CuRb₄Si₂O₇ (P-1), Rbᵢ[0] defect, 28-site supercell; DD-RSH-CAM; computed E_LUMO − E_HOMO: 5.449 eV; total magnetic moment per cell: 1 μB; highest spin moment of any atom: 0.832 μB